First-principles data

1. Mo2C (Pbcn), B substituting for C, 25% B: r2SCAN meta-GGA D(E) averaged from about 0.4 eV below to about 0.4 eV above EF 0.506 states/eV per atom
2. MoS₆VW (Cm), two-dimensional (2D) nanosheet, 2 layers thick: rev-vdW-DF2 D(E) averaged from about 0.2 eV below to about 0.2 eV above EF 0.425 states/eV per atom
3. Au (Fm-3m): DFT (PBE) bulk elastic modulus 126 GPa; vs experimental value: bulk modulus 165 GPa
4. AsGa₂In₂P₃ (R3m), neutral missing In atom (V_{In}) (next to 1 As and 3 P), relative to the pure elements, supercell of 32 atoms: MACE-MPA-0 (machine-learned potential) E_form 2.17 eV